{"formula": "FeRh₃Bi₈", "sg": "Cm, monoclinic", "case": "double counting: fixed, bands: r2scan, kelvin: 600", "xc": "r2SCAN+DMFT at 600 K with a fixed double counting", "relative DMFT spectral weight of the magnetic ions at the poorer gap edge (taken as 0 for no gap or a gap set by a wide band) [%]": 0.00}